First-principles data

LDA on r2SCAN+rVV10 geometries predicts that a free-standing (011) film of 8 cation layers cut from monoclinic (P21/c) HfO2 (at -3% biaxial strain, bare) (remark: not checked against measurements) has a surface energy σ (mean of both faces, relative to the equally strained crystal) of 1.89 J m⁻², an energy relative to the unstrained bulk monoclinic (P21/c) phase of 554.3 meV per cation, an E_rel of the parent bulk at equal strain (ref. unstrained bulk m-phase, P21/c) of 36.2 meV per cation and a magnitude of the vacuum potential step across the slab of 0.00 eV.